Within r2SCAN+rVV10, cleavage fracture on (0001) planes in HfS₂ (P-3m1) (1T, fracture plane between atomic planes 3.00 Å apart, S termination on both cleaved faces) is found to have an unrelaxed E_sep (opening δ = 1.05 Å) of 0.129 J m⁻², an unrelaxed E_sep (opening δ = 1.4 Å) of 0.169 J m⁻², an unrelaxed E_sep (opening δ = 1.9 Å) of 0.211 J m⁻², an unrelaxed E_sep (opening δ = 2.6 Å) of 0.247 J m⁻², an unrelaxed E_sep (opening δ = 3.6 Å) of 0.274 J m⁻² and an unrelaxed W_sep at large separation of 0.314 J m⁻².
Cleavage fracture on (001) planes in BaTiO₃ (P4mm) (tetragonal perovskite, cleaved between planes 1.97 Å apart, O-terminated on one face and Ba-terminated on the other) was studied in r2SCAN meta-GGA (remark: in r2SCAN the structure is unstable, or nearly so, even before it's strained), where its unrelaxed E_sep (opening δ = 1.4 Å) equals 1.530 J m⁻², its unrelaxed E_sep (opening δ = 1.9 Å) equals 1.934 J m⁻², its unrelaxed E_sep (opening δ = 2.6 Å) equals 2.304 J m⁻² and its unrelaxed E_sep (opening δ = 3.6 Å) equals 2.599 J m⁻².
Within r2SCAN meta-GGA, cleavage on the (110) plane of BP (F-43m) (cut between atomic planes 1.60 Å apart, with B and P outermost on both sides) is found to have an unrelaxed E_sep (opening δ = 0.15 Å) of 0.197 J m⁻², an unrelaxed E_sep (opening δ = 0.3 Å) of 0.673 J m⁻², an unrelaxed E_sep (opening δ = 0.45 Å) of 1.294 J m⁻², an unrelaxed E_sep (opening δ = 0.6 Å) of 1.972 J m⁻², an unrelaxed E_sep (opening δ = 0.8 Å) of 2.868 J m⁻² and an unrelaxed E_sep (opening δ = 1.05 Å) of 3.858 J m⁻².
Within r2SCAN meta-GGA, decohesion at a (100) layer of beryllium atoms substituting for molybdenum in Mo (Im-3m) (2.52 Be atoms/nm² (1 per 4 primitive surface cells), charge-neutral supercell, cleaved between atomic layers 1.58 Å apart) (remark: r2SCAN probably overstates the clean faces' magnetism) is found to have an unrelaxed W_sep at large separation of 6.917 J m⁻².